First-principles data

Compound; Space group; System; Method; Remark; Result
tetragonal Zn₃FeLu₄; P4/mmm; -; PET-OMat-S (machine-learned potential); -; "G_Hill 34.73 GPa; Hill Young's modulus EH 87.89 GPa; c11 105.5 GPa; c12 34.84 GPa; c13 45.98 GPa; c33 97.02 GPa"
Ag7Cu; Fm-3m; -; MACE-MPA-0 (machine-learned potential); -; "G_Hill 27.86 GPa; Hill Young's modulus EH 75.49 GPa; c11 105.8 GPa; c12 76.93 GPa; c44 43.22 GPa; isotropic Poisson ratio (VRH) 0.355"
tetragonal Cu₅CrAs; P4/mmm; -; PET-OMat-S (machine-learned potential); "not the ground state; doubtful: it relaxed to a cell whose proportions differ from the given one's by over 8%"; "G_Hill 24.86 GPa; Hill Young's modulus EH 69.15 GPa; c11 126.0 GPa; c12 86.15 GPa; c13 100.5 GPa; c33 125.0 GPa"
spinel-type lithium molybdate; -; -; PBEsol+U; -; "G_Hill 37.79 GPa; Hill Young's modulus EH 96.32 GPa; c11 105.4 GPa; c12 54.01 GPa; c44 48.94 GPa"
trigonal Mg₈SSe₇; P3m1; -; SevenNet-0 (machine-learned potential); -; "G_Hill 17.89 GPa; Hill Young's modulus EH 47.59 GPa; c11 73.22 GPa; c12 37.65 GPa; c13 31.16 GPa; c33 74.43 GPa"
orthorhombic AlIn₃O₆; Cmc2₁; -; MACE-MPA-0 (machine-learned potential); -; "G_Hill 56.60 GPa; Hill Young's modulus EH 149.7 GPa; isotropic Poisson ratio (VRH) 0.322; longitudinal wave speed cL in a polycrystal 5.919 km s⁻¹; transverse elastic wave velocity in the polycrystal 3.030 km s⁻¹; elastic-constant Debye temperature TD 434.4 K"
CaRh2Sn7; I4/mmm; -; MACE-MPA-0 (machine-learned potential); -; "G_Hill 24.22 GPa; Hill Young's modulus EH 64.46 GPa; c11 99.58 GPa; c12 45.23 GPa; c13 45.30 GPa; c33 99.98 GPa"
Hf2Ti6SiGe3; C2; -; PET-OMat-S (machine-learned potential); -; "G_Hill 86.69 GPa; Hill Young's modulus EH 212.7 GPa; isotropic Poisson ratio (VRH) 0.227; longitudinal wave speed cL in a polycrystal 5.823 km s⁻¹; transverse elastic wave velocity in the polycrystal 3.462 km s⁻¹; elastic-constant Debye temperature TD 443.6 K"
rhombohedral ScB₆As₇; R3; same cell size and shape as AlB₆As₇; r²SCAN; -; "G_Hill 50.33 GPa; Hill Young's modulus EH 133.9 GPa; c11 188.1 GPa; c12 87.48 GPa; c13 96.01 GPa"
monoclinic Cs₂Te₅; C2/m; -; PET-OMAD-S (machine-learned potential); -; "G_Hill 8.23 GPa; Hill Young's modulus EH 21.26 GPa; isotropic Poisson ratio (VRH) 0.291; longitudinal wave speed cL in a polycrystal 2.276 km s⁻¹; transverse elastic wave velocity in the polycrystal 1.235 km s⁻¹; elastic-constant Debye temperature TD 120.2 K"
tetragonal Ag₃PtSc₄; P4/mmm; -; PET-OMAD-S (machine-learned potential); -; "G_Hill 36.07 GPa; Hill Young's modulus EH 96.10 GPa; c11 125.0 GPa; c12 83.68 GPa; c13 80.97 GPa; c33 117.5 GPa"
Al2NP; Pmn21; -; r²SCAN; -; "G_Hill 68.00 GPa; Hill Young's modulus EH 172.8 GPa; isotropic Poisson ratio (VRH) 0.270; HV (empirical estimate) 10.27 GPa; longitudinal wave speed cL in a polycrystal 8.768 km s⁻¹"